Formula	Symmetry	Case	Theory	Result
LaO2	Immm, #71	-	HSE12+SOC	computed lowest direct band-gap energy E_dir 4.989 eV
Hf3TiS4Se4	Cm, #8	-	HSE06+D3	computed lowest direct band-gap energy E_dir 0.964 eV
In5PAsSb3	Imm2	-	HSE06	computed lowest direct band-gap energy E_dir 0.233 eV
AlSiO3	P-31m	(10-10) surface, 4.1 Å film	HISS	computed lowest direct band-gap energy E_dir 5.129 eV
Sn3Se4	C2/m	(110) surface, 3.8 Å film	HSE06	computed lowest direct band-gap energy E_dir 1.192 eV
Mg2CdHgSe4(010)	Cm, #8	t_film = 10.7 Å	HSE06	computed lowest direct band-gap energy E_dir 2.448 eV
Sc3AuO6(100)	P-1, #2	t_film = 9.6 Å	PBEsol	computed lowest direct band-gap energy E_dir 2.138 eV
Ag2CdSiS3Te(010)	Cm, #8	t_film = 7.9 Å	HSE06	computed lowest direct band-gap energy E_dir 2.506 eV
K2MgSnTe4(100)	I-42m, #121	t_film = 12.8 Å	r2SCAN	computed lowest direct band-gap energy E_dir 1.577 eV
Ag2SiTe3	Cmc21, #36	-	HSE12s	computed lowest direct band-gap energy E_dir 1.425 eV; direction-averaged hole mass m_h (harmonic mean) 0.534 m₀
BaSrMgAs2	Cmc21	-	HLE16	computed lowest direct band-gap energy E_dir 1.812 eV
KSrBr3(110)	Cmcm, #63	t_film = 12.6 Å	vdW-DF-C09	computed lowest direct band-gap energy E_dir 4.069 eV
ordered In0.5Ga0.5O(11-20)	R-3m, #166	t_film = 6.0 Å	HISS	computed lowest direct band-gap energy E_dir 0.353 eV
Pb2SnS3	Immm	(100) surface, 4.1 Å film	r2SCAN	computed lowest direct band-gap energy E_dir 2.002 eV
LiZnCl3	Cmc21, #36	sheet, layer number N = 1	LDA	computed lowest direct band-gap energy E_dir 4.469 eV
KTiPSe5(001)	C2/m, #12	t_film = 13.1 Å	HISS	computed lowest direct band-gap energy E_dir 2.343 eV